DFT results

Within RPBE//rev-vdW-DF2, CH$_{3}$CHNHCH$_{3}$(ads) → CH$_{3}$CNHCH$_{3}$(ads) + H(ads) on the Ru(0001) surface (remark: not checked against measurements) is found to have a ΔE$_{rxn}$ (species adsorbed separately) of -0.20 eV. Within r2SCAN+rVV10//rev-vdW-DF2, SiOH(ads) → OH(ads) + Si(ads) on the Mo(321) surface (remark: not checked against measurements) is found to have a ΔE$_{rxn}$ (species adsorbed separately) of -1.04 eV.